Calculations on a Cs₆Ge₆HgTl₆(011̄2) slab in R3̄, rhombohedral with PBEsol yield a surface energy of 0.17 J/m2.
Calculations on the (112) surface of K3NaMg2Si2O8 in P-4 with r2SCAN+rVV10 yield a surface energy of 1.09 J/m2.
With r2SCAN+rVV10, we obtain for a Cd₂ClP(2 1 1) slab in I4̄2d, tetragonal a surface energy of 0.52 J/m2.
Calculations on an Ir₄RuSe₄Te₆(2 0 1) slab in C2/m, monoclinic with r2SCAN+rVV10 (remark: may be polar) yield a surface energy of 0.88 J/m2.
Calculations on a CoCu₃GdMn(0 1 3) slab in Amm2, orthorhombic with r2SCAN yield a surface energy of 1.59 J/m2.
With r2SCAN, we obtain for a Cs₃GaO₃(1 1 1̄) slab in P2₁/c, monoclinic a surface energy of 0.24 J/m2.
With r2SCAN, we obtain for an Al₄AuSr(0 2 1) slab in Cmcm, orthorhombic a surface energy of 0.94 J/m2.
With r2SCAN+rVV10, we obtain for an O₈SnTi₃(0 0 1) slab in Immm, orthorhombic a surface energy of 0.93 J/m2.
Calculations on a Cu₂Nb₄O₁₁(0 0 1) slab in Cc, monoclinic with r2SCAN+U yield a surface energy of 0.91 J/m2.
Calculations on a La₂O₇Rh₂(3 3 1) slab in Fd3̄m, cubic with r2SCAN yield a surface energy of 1.17 J/m2.
Calculations on a CoGaGe₂Mg₂(1 1 1) slab in P4̄m2, tetragonal (nonmagnetic calculation) with r2SCAN yield a surface energy of 0.74 J/m2.
With r2SCAN, we obtain for the (110) surface of Mn4BeB3 in Imm2 a surface energy of 2.47 J/m2.
Calculations on an O₂PtSr(1 1 0) slab in Pmmm, orthorhombic with r2SCAN yield a surface energy of 0.65 J/m2.
Calculations on the (100) surface of Hf2TaPt6 in Cmcm with r2SCAN yield a surface energy of 1.85 J/m2.
Calculations on a BaO₃Pd₂(2 1 1) slab in I4₁/amd, tetragonal with r2SCAN yield a surface energy of 1.24 J/m2.
With LDA, we obtain for the (111) surface of Er3MgHg4 in Im-3m a surface energy of 1.28 J/m2.